Simulation summary

When W at the Nb position in wolframite InNbO₄ (1 in 4) is calculated with MS2, the total spin magnetic moment of the cell is 1 μB and the largest local magnetic moment (spin contribution) is 0.593 μB.